First-principles data

## NaCdNiF6 [P-31c]
PBE+U results
lattice constant a: 5.484 Å
lattice constant c: 9.284 Å

## InGa2P2As [I-4m2]
DFT-LDA results
computed band gap: 0.3 eV